rhombohedral W3Fe [R-3m] was studied in PBE, where its volume equals 15.0 A^3/atom.

MgZnO2 [P3m1] (-2% uniaxial strain along [0001]) was studied in rigid-ion Morse (force field), where its volume equals 11.8 A^3/atom.